Simulation summary

MgAlInS2Te2 (C2); PBEsol+D3(BJ); directionally averaged hole effective mass (harmonic mean) 0.354 mₑ
GeSe₂ (No. 43), +5.4% [100]/[010] shear strain; DFT-r2SCAN (remark: doubtful); directionally averaged hole effective mass (harmonic mean) 4.026 mₑ
CaHgPH (No. 186); MS-B86bl; directionally averaged hole effective mass (harmonic mean) 0.598 mₑ
ScInAlN₃ (No. 156), uniaxially strained by +1.2% along [0001]; DFT-PBEsol; directionally averaged hole effective mass (harmonic mean) 0.511 mₑ; strain energy per atom 0.795 meV per atom; uniaxial stress (tension positive) 1.707 GPa
S (No. 15), +4.5% [010]/[001] shear strain; rev-vdW-DF2; directionally averaged hole effective mass (harmonic mean) 0.387 mₑ; strain energy per atom 1.928 meV per atom; τ 0.568 GPa
SnPtS₄ (No. 156); r2SCAN+rVV10; directionally averaged hole effective mass (harmonic mean) 1.223 mₑ; Hill-averaged shear modulus G_H 26.31 GPa; aggregate Young's modulus Y (VRH) 65.55 GPa; C11 166.2 GPa; C12 47.86 GPa
CO2 (C2/c), at 6 GPa; DFT (LDA); directionally averaged hole effective mass (harmonic mean) 2.218 mₑ
C₆N₆S₃ (No. 4), pressure: 2 GPa; rVV10; directionally averaged hole effective mass (harmonic mean) 2.663 mₑ
Zn₂HfPbO₆ (No. 146); DFT-r2SCAN; directionally averaged hole effective mass (harmonic mean) 1.765 mₑ
C₈H₆N₂O₂Se₄ (No. 2); EV93; directionally averaged hole effective mass (harmonic mean) 0.540 mₑ
C₅H₉NO₆S (No. 2), uniaxial [001] strain of +3%, laterally clamped; r2SCAN+D3(BJ) (remark: doubtful); directionally averaged hole effective mass (harmonic mean) 4.662 mₑ
Mg₄Mo₃WN₈ (No. 44); MGGAC; directionally averaged hole effective mass (harmonic mean) 0.428 mₑ